With r2SCAN on r2SCAN+rVV10 geometries, we obtain for a Cl atom (in Cl3Si; bonded to Si; one of 3 alike) of reacted SiCl4 (split into Cl3Si (on O) and Cl (on Mo)) on Mo(110)-(2×1)-O (θ = 1/2, 3-fold hollow sites) (adsorbed at a surface density of 0.89 × 10¹⁴ per cm²) (remark: other products may be lower) a Bader charge of Cl (ground state) of -0.73 e, a Bader charge of Cl (with the core hole, counting its charge) of -0.03 e, an adsorbate's gain of Bader electrons with the core hole (which overstates the charge transfer) of 0.40 and a range of the initial-state Cl 2p3/2 shifts over the like atoms (highest less lowest) of 0.13 eV.
Calculations on the loss of one H atom from adsorbed CH₂NH to the Co/Si-terminated CoSi(100) surface, leaving CHNH* and H* with r2SCAN+rVV10//rev-vdW-DF2 (remark: not checked against measurements; the slab's lower magnetic state isn't used) yield a reaction energy (each species adsorbed separately) of 0.59 eV.
With r2SCAN+rVV10, we obtain for the band of the antisymmetric Si-C stretch of CH3 bonded to Si (mixed with the rock of CH3 bonded to Si; one mode per cell) at the reacting site after the step N-H* + SiMe3(NMe2) → N-SiMe3* + HNMe2 on (101̄0) surface of AlN with one NH₂ group bonded to each outermost aluminum and one hydrogen atom to each outermost nitrogen (lateral cell size 0.9 nm²) (remark: the product may have lower forms) a mean length of the stretching bonds of 1.875 Å, a Cartesian force constant between the bond's two atoms (along the bond) of 14.3 eV/Å² and a share of the named motion in the band of 51 %.
Calculations on the reaction Ni* + 2 F* + SiCl4(g) → Ni vacancy + NiFCl(g) + SiFCl3(g) at a top Ni atom (originally bonded to 5 F) on (110)-oriented NiF₂ surface (lateral cell area of 1.20 nm²) with rev-vdW-DF2//r2SCAN+rVV10 (remark: r2SCAN+rVV10 missed its lab check on which materials etch; its electronic state is in doubt) yield an overall reaction energy per atom removed of 3.04 eV.
With ωB97M(2) with measured sublimation enthalpies and rev-vdW-DF2's formation energy of the solid, we obtain for the reaction Co(CH2CHCH2)(CO)3(g) + Si2H6(g) → CoSi2(s) + 1/2 C2H4(g) + C2H2(g) + 3 CO(g) + 7/2 H2(g) (remark: the same calculation in ωB97M-V missed its lab check) a reaction enthalpy at 298 K of 3.87 eV.
Calculations on V_O near the Al₂O₃/4H-SiC(0001) interface (5.3 Å inside the a-Al₂O₃ layer, measured from interface 2 with the C-face (0001̄) of 4H-SiC, site bonded to 3 Al atoms) with hybrid DFT (HSE06) (remark: one site in one model; this method missed its lab check) yield an isotropic Al-27 hyperfine coupling of the atom with the most spin (charge state +1) of 815.4 MHz.
With HISS, we obtain for an O vacancy with added 2 F near the interface of SiO2 on the polar faces of 4H-SiC (0.9 Å inside the amorphous SiO₂ layer from interface 1, which it forms with the Si face ((0001)) of 4H-SiC) (remark: one site in one model; not checked against measurements) a passivation reaction energy (negative if exothermic) exchanging atoms with F2 molecules (Fermi level at mid-gap of 4H-SiC) of -8.20 eV and a passivation reaction energy (negative if exothermic) from 2 HF, releasing H2 (Fermi level at mid-gap of 4H-SiC) of -2.12 eV.
With harmonic transition-state theory on r2SCAN+rVV10//rev-vdW-DF2, we obtain for the reaction step from Al(CH₃)₂* and RuF₅* to Al(CH₃)₂F* and RuF₄* on the Ru(0001) facet (remark: the same calculation in rev-vdW-DF2 missed its lab check on barriers; only an estimate, as no saddle converged; a reactant or product has no intact minimum) a log10 of the forward rate constant in s⁻¹ (200 °C, per site at unit coverages) of 13.0, a log10 of the forward rate constant in s⁻¹ (300 °C, per site at unit coverages) of 13.1 and a log10 of the forward rate constant in s⁻¹ (400 °C, per site at unit coverages) of 13.1.
Calculations on gaseous MoOF2⁻ (doublet, anion of: difluorooxomolybdenum) with ωB97X-D3(BJ) yield a Mo-O distance of 1.679 Å, a Mo-F distance (center to ligand) of 1.932 Å, a F-Mo-F angle of 115 degrees and a F-Mo-O angle of 123 degrees.
With HSE06-D3(BJ)//r2SCAN+rVV10, we obtain for an inhibitor layer of butyl(dimethylamino)dimethylsilane (bound by SiMe2(nBu)(NMe2) + H* → SiC6H15* + C2H7N) on amorphous HfO₂ surface with an OH density of 6.7 nm⁻² (lateral cell area: 1.19 nm²) (remark: r2SCAN+rVV10 missed its lab check on layers' densities and losses; one patch of a glass that a learned potential made) a saturation coverage (until sites run out or further molecules gain over 0.7 eV less than the first) of 2.5 molecules per nm².
With harmonic transition-state theory on optB88-vdW//rev-vdW-DF2, we obtain for HCHO* → CH₂* + O* on Ir(111) precovered with 13.6 F/nm² (simulation cell of 1.03 nm² in the surface plane) (remark: the same calculation in rev-vdW-DF2 missed its lab check on clean surfaces' barriers; the barrier may be too high, as the path starts above the reactants' lowest state; any barrier to entering the layer is left out) a log10 of the reaction probability per collision from the gas (300 °C, if the layer doesn't block it) of -3.0.
With r2SCAN molecular dynamics, we obtain for a recoil event initiated on the aluminum sublattice of aluminium oxide (Al₂O₃) (corundum-type, 6-fold O coordination, 190-atom cell, T = 0 K, launched along [1 -0.1 -0.9 0.02] at 42° to the vector to a bonded neighbor, aimed to pass 0.5 Å from the Al atom 2.8 Å ahead) a farthest excursion of the struck atom (after a recoil of 42.8 eV) of 1.91 Å, a farthest excursion of the struck atom (after a recoil of 51.4 eV) of 2.05 Å, a farthest excursion of the struck atom (after a recoil of 61.6 eV) of 2.21 Å, a farthest excursion of the struck atom (after a recoil of 74 eV) of 2.40 Å, a farthest excursion of the struck atom (after a recoil of 81 eV) of 2.52 Å and a farthest excursion of the struck atom (after a recoil of 88.7 eV) of 2.91 Å.